DFT results

| formula | case | theory | remark | film thickness from the topmost atom of the uncoated substrate to the topmost atom of the monolayer, ignoring hydrogen [Å] |
|---|---|---|---|---|
| clean (001) surface of monoclinic HfO2 | ordered monolayer of the carboxylic acid C13H26O2 (R-COOH → RCOO* + H*, R = dodecyl, H* on a surface anion), surface density 3.79 molecules per nm², 1 in each cell | rev-vdW-DF2 | this kind of calculation missed its lab check; includes a rearrangement of the surface | 11.4 |
| bare Cu(100) substrate | ordered monolayer of the thiol C6H6S (R-SH → RS* + ½ H2, R = phenyl), surface density 4.51 molecules per nm², 2 in each cell | rev-vdW-DF2 | this kind of calculation missed its lab check; without the metal adatoms that real thiolates bind | 5.9 |
| clean Cu2O(111) surface | ordered monolayer of the phosphonic acid C6H2F5O3P (R-PO(OH)2 → RPO3H* + H*, R = pentafluorophenyl, H* on a surface anion), surface density 2.15 molecules per nm², 2 in each cell | rev-vdW-DF2 | this kind of calculation missed its lab check; a non-stoichiometric surface may be more stable; a proton has passed between the heads, so the equation gives their average form; includes a rearrangement of the surface | 7.3 |
| Si(100)-(2×1), with one H on each dimer atom | ordered monolayer of the alkene C8H7F9 (Si-H* + R-CH=CH2 → Si-CH2CH2R*, R = 1H,1H,2H,2H-perfluorohexyl), 3.38 molecules per nm², 2 per cell | rev-vdW-DF2 | this kind of calculation missed its lab check | 9.3 |
| bare Ru(0001) substrate | ordered monolayer of the phosphonic acid C6H7O3P (R-PO(OH)2 → RPO3* + H2, R = phenyl), surface density 3.97 molecules per nm², 2 in each cell | rev-vdW-DF2 | this kind of calculation missed its lab check | 7.1 |
| clean (0001) facet of α-phase Al2O3 | ordered monolayer of the sulfonic acid C12H26O3S (R-SO3H → RSO3* + H*, R = dodecyl, H* on a surface anion), surface density 2.56 molecules per nm², 1 in each cell | rev-vdW-DF2 | this kind of calculation missed its lab check | 10.2 |
| bare Au(111) substrate | ordered monolayer of the phosphonic acid C10H6F17O3P (R-PO(OH)2 → RPO3H* + ½ H2, R = 1H,1H,2H,2H-perfluorodecyl), surface density 2.75 molecules per nm², 1 in each cell | rev-vdW-DF2 | this kind of calculation missed its lab check; without the herringbone reconstruction | 13.2 |
| bare Ag(111) substrate | ordered monolayer of the thiol C11H24S (R-SH → RS* + ½ H2, R = undecyl), surface density 4.63 molecules per nm², 1 in each cell | rev-vdW-DF2 | this kind of calculation missed its lab check; without the metal adatoms that real thiolates bind | 13.1 |
| bare Ta(110) substrate | ordered monolayer of the carboxylic acid C9H18O2 (R-COOH → RCOO* + ½ H2, R = octyl), surface density 5.21 molecules per nm², 2 in each cell | rev-vdW-DF2 | this kind of calculation missed its lab check; a carboxylate has bent over, and binds through its carbon too | 11.0 |
| bare Mo(110) substrate | ordered monolayer of the phosphonic acid C10H6F17O3P (R-PO(OH)2 → RPO3H* + ½ H2, R = 1H,1H,2H,2H-perfluorodecyl), surface density 2.38 molecules per nm², 1 in each cell | rev-vdW-DF2 | this kind of calculation missed its lab check | 12.1 |
| clean anatase TiO2(101) surface | ordered monolayer of the amine C12H27N (R-NH2 → RNH2*, R = dodecyl), surface density 2.58 molecules per nm², 1 in each cell | rev-vdW-DF2 | this kind of calculation missed its lab check | 8.2 |
| bare Co(0001) substrate | ordered monolayer of the alkyne C10H18 (R-C≡CH → RCC* + ½ H2, R = octyl), surface density 4.76 molecules per nm², 1 in each cell | rev-vdW-DF2 | this kind of calculation missed its lab check | 9.8 |